Calculated properties

Ni5Ge2Si3 [C2/m] was studied in GGA-PBEsol, where its average first-shell bond length around the Ni site equals 2.692 angstrom.
Ni₂AsSb [Cm] was studied in GGA-PBEsol, where its average first-shell bond length around the Ni site equals 2.539 angstrom.
Within GGA-PBEsol, Ni₂STe [Cm] is found to have an average first-shell bond length around the Ni site of 2.157 angstrom.